Simulation summary

compound & space group & case & method & result \\
\hline
monoclinic As$_3$Ga$_2$In$_5$Sb$_4$ & Cm & neutral antisite Sb on the In sublattice (Sb$_{In}$) (site 5 of 5), 42-atom supercell, elemental reference states & PBEsol & formation energy 1.27 eV \\
tetragonal Cu$_3$Sn & I4/mmm & (100) surface, 3.8 Å slab & r2SCAN & mean distance to the nearest neighbour 2.531 Å; distance between the film's outermost nuclei 2.589 Å; shortest distance between two atoms 2.482 Å \\